{"formula": "HfZrO4", "sg": "Pc", "case": "La_Zr-F_O, polar orthorhombic phase, Hf and Zr in alternate (001) planes, charge +1, spin 1/2, on the O site with 2 Hf and 1 Zr at a mean 2.11 Å, about C1 symmetry, nucleus: F with 2 Hf at 2.11 to 2.19 Å and 1 La at 2.47 Å, part of the defect, 3.42 Å from the atom with the most spin", "xc": "r²SCAN on HSE06 geometries", "remark": "a lower, rearranged state exists; in a test radical the isotropic part was over 25% off the all-electron value", "isotropic ¹⁹F hyperfine coupling a [MHz]": -0.01, "axial ¹⁹F hyperfine coupling b (A∥ = a + 2b) [MHz]": 1.18}